Fe₃RhPd₄ (space group Pmma, No. 51) / DFT (r2SCAN) / mean Bader charge (Fe) 0.64 e / mean Bader charge (Rh) -0.22 e / mean Bader charge (Pd) -0.43 e
ScCu₂Zn₄ (space group I4/mmm, No. 139) / DFT (r2SCAN) / mean Bader charge (Sc) 1.52 e / mean Bader charge (Cu) -0.21 e / mean Bader charge (Zn) -0.27 e
cryolite-type Na₃CuF₆ / DFT (r2SCAN) / mean Bader charge (Na) 0.91 e / mean Bader charge (Cu) 1.75 e / mean Bader charge (F) -0.75 e
Sr₂MnUS₅ (space group Cmc2₁, No. 36) / DFT (r2SCAN) / mean Bader charge (Sr) 1.56 e / mean Bader charge (Mn) 1.18 e / mean Bader charge (U) 2.08 e / mean Bader charge (S) -1.28 e
SrSc₂O₄ (strontium scandate) (space group Fd3̄m, No. 227) / DFT (r2SCAN) / mean Bader charge (Sr) 1.57 e / mean Bader charge (Sc) 2.09 e / mean Bader charge (O) -1.44 e
La3YIr2 (space group C2/m) / DFT (r2SCAN) / mean Bader charge (La) 1.08 e / mean Bader charge (Y) 1.53 e / mean Bader charge (Ir) -2.38 e
La₃RhSn (space group Amm2, No. 38) / DFT (r2SCAN) / mean Bader charge (La) 1.18 e / mean Bader charge (Rh) -1.62 e / mean Bader charge (Sn) -1.91 e
La₂CoIr₃Ge₄ (space group P4̄m2, No. 115) / DFT (r2SCAN) / mean Bader charge (La) 1.63 e / mean Bader charge (Co) -0.06 e / mean Bader charge (Ir) -1.24 e / mean Bader charge (Ge) 0.13 e
TlBa₄Bi₃O₁₂ (space group C2/m, No. 12) / DFT (r2SCAN) / mean Bader charge (Tl) 1.61 e / mean Bader charge (Ba) 1.60 e / mean Bader charge (Bi) 2.35 e / mean Bader charge (O) -1.26 e
Rb2AgInAs2 (space group Ibam) / r2SCAN+rVV10 / mean Bader charge (Rb) 0.73 e / mean Bader charge (Ag) 0.06 e / mean Bader charge (In) 0.70 e / mean Bader charge (As) -1.10 e
Ni₆Sn₂P (space group P6̄2m, No. 189) / DFT (r2SCAN) / mean Bader charge (Ni) -0.03 e / mean Bader charge (Sn) 0.28 e / mean Bader charge (P) -0.37 e
C₁₁H₉Cl₂N₃O (space group P1̄, No. 2) / r2SCAN+rVV10 / mean Bader charge (C) 0.36 e / mean Bader charge (H) 0.07 e / mean Bader charge (O) -1.17 e / mean Bader charge (N) -1.00 e / mean Bader charge (Cl) -0.22 e